Computed values

r2SCAN predicts that intermetallic MgCoNi (Cmcm, orthorhombic) has a bulk modulus K of 124 GPa.
r2SCAN+rVV10 predicts that calcium tin selenide (Ca3SnSe4) (P4/mmm, tetragonal) has a bulk modulus K of 54 GPa.
r2SCAN predicts that La8P4Se3 (C2/m) has a bulk modulus K of 67 GPa.
r2SCAN predicts that Y2MgSe4 (Fd-3m) has a bulk modulus K of 56 GPa.
r2SCAN predicts that intermetallic La27Pt17Sn (P1, triclinic) has a bulk modulus K of 61 GPa.
r2SCAN gives WNiSi (Pnma) a bulk modulus K of 266 GPa.
r2SCAN gives rubidium tetraperoxotantalate (Rb3Ta(O2)4) (I-42m, tetragonal) a bulk modulus K of 34 GPa.
r2SCAN+rVV10 predicts that IrSbSe4 (C2/m, monoclinic) has a bulk modulus K of 40 GPa.